Computed values

Crystal & Space group & Functional & Calculated band gap [eV] \\
\hline
Cd3Hg2Te5 & R3m, #160 & AM05 & 0.00 \\